Computed values

MoW4Ta (001) in P21/m, monoclinic, 15.5 Å film; HSE06; vacuum work function 3.85 eV
Hf5ZrSe8 in P1; PET-MAD-S 1.6 (machine-learned potential); V/N 22.1 Å³/atom
Zr3HfS8 in R-3m, rhombohedral, two-dimensional (2D) nanosheet, 1 layer; HSE06+D3; theoretical E_gap 1.99 eV
lacunar spinel AlMo4S8 in F-43m, cubic, In_Mo, 1 in 8; AM05; DOS near EF (about ±0.4 eV) 0.304 states/eV per atom; net spin magnetic moment per cell 0.001 μ_B; largest on-site spin moment 0.001 μ_B
Al6Rh5Ru (001) in Immm, orthorhombic, 18.9 Å film; HSE06 (remark: doubtful: it includes the strain energy of another functional's geometry); γ_surf 2.31 J m-2
CdHgSTe in R3m, rhombohedral, neutral Cd_Hg, 28-atom cell; HSE06; theoretical E_LUMO − E_HOMO 0.156 eV
Al2GaCu3Se6 in C2, monoclinic, Co_Al (site 1 of 3), 1 in 8; vdW-DF-C09 (remark: doubtful: it includes the strain energy of another functional's geometry); substitution energy 2.50 eV
NdTeCl in P4/nmm; HSE06; largest on-site spin moment 2.865 μ_B
Sc3In3Ga2N8 in P2/m, neutral In vacancy (site 2 of 2), 32-atom cell; HSE06; theoretical largest spacing between adjacent energy levels near the Fermi level 0.951 eV; theoretical E_LUMO − E_HOMO 0.000 eV; largest on-site spin moment 0.367 μ_B
GaIn3Mg4 (110) in P4/mmm, tetragonal, 6.8 Å film; HSE06; DOS near EF (about ±0.2 eV) 0.452 states/eV per atom
CuNi2Te2S4 in Cm, monoclinic; HISS+SOC; DOS near EF (about ±0.4 eV) 0.386 states/eV per atom
luzonite Cu3AsS4, Se_As, 1 in 4; AM05 (remark: doubtful: it includes the strain energy of another functional's geometry); substitution energy 1.33 eV
LaYCo2 in Amm2; PBEsol; theoretical E_gap 0.00 eV
Pt2W in Immm, orthorhombic, Si_W, 1 in 9; HSE06 (remark: doubtful: it includes the strain energy of another functional's geometry); substitution energy 0.35 eV
Al4In2AsPSb4 in Cm, monoclinic; SevenNet-0 (machine-learned potential); shear modulus (VRH average) 16.91 GPa; VRH Young's modulus 45.44 GPa; highest zone-center phonon frequency of the computed cell 310.4 1/cm; formation energy referenced to the P3m1 phases of InAl2PSb2 and InAl2AsSb2 0.121 meV/atom; ν (Hill average) 0.343; Vickers hardness (empirical model) 2.554 GPa
Al3InAs4 in P3m1, trigonal, neutral Vac_Al (site 3 of 3), 32-atom cell; DD-r²SCANH; theoretical largest spacing between adjacent energy levels near the Fermi level 1.492 eV; theoretical E_LUMO − E_HOMO 0.000 eV